DFT results

At the r2SCAN level, cleavage through a sheet of Li on Ru sites in the (0001) plane of Ru (P63/mmc) (3.95 Li per nm² or 1 per 4 primitive cells of the plane, neutral cell, cut between atomic planes 2.13 Å apart) (remark: this method missed its lab check) shows a segregation energy per Li atom from the bulk to the relaxed fracture surface (negative for an embrittler) of -1.30 eV and a relative change in relaxed work of separation with respect to the pure crystal of -14.4 %.